At the PBE level, the Cu (111) surface (12.3 Å slab) shows a specific surface energy of 1.26 J m-2. Experiment gives Cu (Fm-3m) a mean surface energy of 1.75 J/m² (in ultra high vacuum or helium).